the first transition state in the aqueous oxidation of the Si-H bond of Si(GeH3)(OH)2-H (a cluster model of SiGe) by H2O2 (3 further explicit waters, etchant at 1 mol/L, multistep oxidation; at this point: Si-O forms and H transfer) was studied in B3LYP-D4/C-PCM, where its d(Si–H) for the bond to the leaving group equals 1.522 angstrom, its modulus of the imaginary frequency ωi equals 518 cm-1, its d(Si–O) of the forming bond equals 1.970 angstrom and its angle between the incoming and leaving groups at the reaction center equals 177 degrees.
Within ωB97X-D3(BJ), the product complex of the gas-phase ligand exchange SiH3N(CH3)2 + Al(CH3)3 → SiH2(CH3)(N(CH3)2) + AlH(CH3)2 (singlet) is found to have a Si–H distance (bond broken in the reaction) of 2.92 angstrom, a silicon-hydrogen bond order from Mayer analysis for the bond that the reaction breaks of 0.03, an Al–C distance (bond broken in the reaction) of 3.54 angstrom, an aluminum-carbon bond order from Mayer analysis for the bond that the reaction breaks of 0.00, a r_Si–C (bond formed during the reaction) of 1.85 angstrom and a Mayer bond order of the Si–C bond formed in the reaction of 1.15.
Within ωB97X-D3(BJ), gaseous SiH3(OMe)⁺ (doublet, cation of: methoxysilane) is found to have a center–ligand internuclear distance R(Si–H) of 1.474 angstrom, a r(Si-O) of 1.786 angstrom, a smallest hydrogen–silicon–hydrogen angle of 116 degrees, a ∠(H–Si–H)_max of 117 degrees, a minimum H-Si-O angle of 99 degrees and a max. bond angle H-Si-O of 105 degrees.
Within B3LYP-D4/C-PCM, the second transition state in the aqueous cleavage of the Si-H bond of SiHF2-H by HF (3 further explicit waters, etchant at 1 mol/L, associative path; at this point: Si-H breaks and H transfer) is found to have a d(Si–H) for the bond to the leaving group of 1.741 angstrom and a modulus of the imaginary frequency ωi of 680 cm-1.